Computed values

Crystal  Symmetry  Functional  Total magnetic moment per atom [μ_B/atom]
NiZn2  P4/mmm  r²SCAN  0.00
Bi2HgPu  No. 129  r²SCAN  0.00